Simulation summary

At the r²SCAN+rVV10 level, a film of hexagonal LaZn$_{5}$(0001) on cubic Ge(100), fit 4 shows a shortest distance across of 2.38 Å and an interface dipole of 0.0699 eV.

According to r²SCAN+rVV10, a film of cubic BaNbO$_{3}$(110) on rhombohedral GaF$_{3}$(10$\bar{1}$4) has a shortest distance across of 1.78 Å and an interface dipole of -2.81 eV.

At the r²SCAN+rVV10 level, a film of cubic LaSn$_{3}$(111) on hexagonal BN(0001) shows a shortest distance across of 3.70 Å and an interface dipole of 0.591 eV.

According to r²SCAN+rVV10, P4/mmm TiAlN2(001) [rock salt (100)] on Pm-3m KZnF3(100) has a shortest distance across of 2.03 Å and an interface dipole of 0.212 eV.

According to r²SCAN+rVV10, a film of orthorhombic Pd$_{3}$Te$_{2}$(110) on rhombohedral MoS$_{2}$(0001) has a shortest distance across of 2.44 Å and an interface dipole of 0.158 eV.

At the r²SCAN+rVV10 level, a film of cubic ZrB$_{12}$(100) on hexagonal AlN(11$\bar{2}$0) shows a shortest distance across of 1.51 Å and an interface dipole of 0.875 eV.

At the r²SCAN+rVV10 level, a film of tetragonal TiAl(001) on tetragonal GeO$_{2}$(110), fit 4 shows a shortest distance across of 1.98 Å and an interface dipole of -0.913 eV.

At the r²SCAN+rVV10 level, a film of tetragonal MoB(001) on cubic TaRuSb(100) shows a shortest distance across of 2.15 Å and an interface dipole of 0.589 eV.

At the r²SCAN+rVV10 level, a film of hexagonal Nb$_{2}$AlC(0001) on orthorhombic SrHfO$_{3}$(001) shows a shortest distance across of 2.06 Å and an interface dipole of 1.81 eV.

At the r²SCAN+rVV10 level, a film of cubic CoAl(110) on trigonal Li$_{2}$ZrF$_{6}$(10$\bar{1}$0) shows a shortest distance across of 2.66 Å and an interface dipole of 0.684 eV.

At the r²SCAN+rVV10 level, a film of trigonal Ti$_{2}$O(0001) on tetragonal CdZnTe$_{2}$(100) [zincblende (110)] shows a shortest distance across of 2.62 Å and an interface dipole of 0.567 eV.

At the r²SCAN+rVV10 level, a film of hexagonal Mg(0001) on cubic KTaO$_{3}$(110) shows a shortest distance across of 2.02 Å and an interface dipole of -0.0292 eV.

According to r²SCAN+rVV10, a film of hexagonal Ti$_{2}$GaC(0001) on cubic SrO(100) has a shortest distance across of 1.90 Å and an interface dipole of 3.51 eV.

At the r²SCAN+rVV10 level, P6/mmm YSi2(10-11) on Fm-3m NaBr(100) shows a shortest distance across of 3.15 Å and an interface dipole of 0.582 eV.

At the r²SCAN+rVV10 level, a film of cubic SrTiO$_{3}$(100) on rhombohedral LaAlO$_{3}$(01$\bar{1}$2), fit 3 shows a shortest distance across of 1.78 Å.

According to r²SCAN+rVV10, a film of orthorhombic MgB$_{7}$(011) on trigonal GeO$_{2}$(10$\bar{1}$0) has a shortest distance across of 1.41 Å and an interface dipole of 0.0222 eV.

At the r²SCAN+rVV10 level, a film of cubic SiC$_{2}$N$_{4}$(111) on cubic C(111) shows a shortest distance across of 1.42 Å.

According to r²SCAN+rVV10, a film of orthorhombic FeAl$_{3}$Si$_{2}$(001) on tetragonal TlInSe$_{2}$(211) has a shortest distance across of 2.36 Å and an interface dipole of 0.603 eV.

At the r²SCAN+rVV10 level, a film of cubic Nb(100) on cubic CaF$_{2}$(111), fit 3 shows a shortest distance across of 2.26 Å and an interface dipole of 1.53 eV.

At the r²SCAN+rVV10 level, Pm-3m HfRu(100) on Fm-3m LiF(100) shows a shortest distance across of 2.65 Å.

According to r²SCAN+rVV10, a film of monoclinic MoTe$_{2}$(001) on cubic NaCl(110) has a shortest distance across of 3.39 Å and an interface dipole of -0.129 eV.

According to r²SCAN+rVV10, a film of cubic YSb(100) on orthorhombic Ag$_{2}$SeO$_{4}$(001) has a shortest distance across of 2.27 Å and an interface dipole of -1.32 eV.

According to r²SCAN+rVV10, a film of hexagonal TaS$_{2}$(0001) on tetragonal NbRu(110) has a shortest distance across of 2.39 Å and a contact potential of 1.71 eV.

According to r²SCAN+rVV10, a film of cubic RuAl(110) on cubic ZnS(110) has a shortest distance across of 2.32 Å and an interface dipole of 0.325 eV.

At the r²SCAN+rVV10 level, a film of cubic FeCo(110) on tetragonal GeO$_{2}$(110) shows a shortest distance across of 1.95 Å and an interface dipole of -1.32 eV.

At the r²SCAN+rVV10 level, a film of cubic KZnF$_{3}$(100) on cubic Si(100) shows a shortest distance across of 1.92 Å and an interface dipole of -1.60 eV.

At the r²SCAN+rVV10 level, a film of cubic RuAl(110) on cubic BN(110) shows a shortest distance across of 2.11 Å and an interface dipole of -0.636 eV.

At the r²SCAN+rVV10 level, a film of rhombohedral SrSn$_{2}$As$_{2}$(0001) on rhombohedral BaGeF$_{6}$(11$\bar{2}$0) shows a shortest distance across of 3.00 Å and an interface dipole of 0.0439 eV.

At the r²SCAN+rVV10 level, a film of hexagonal Zr(10$\bar{1}$1) on cubic BAs(110) shows a shortest distance across of 2.31 Å and an interface dipole of -0.981 eV.

At the r²SCAN+rVV10 level, a film of orthorhombic ScSi(001) on cubic CaO(100), fit 2 shows a shortest distance across of 2.10 Å and an interface dipole of 2.05 eV.

According to r²SCAN+rVV10, a film of hexagonal NbN(10$\bar{1}$0) on orthorhombic CaSnO$_{3}$(010) has a shortest distance across of 2.20 Å and an interface dipole of 0.559 eV.

According to r²SCAN+rVV10, a film of cubic LiGa(110) on cubic LiI(100) has a shortest distance across of 2.70 Å and an interface dipole of 0.809 eV.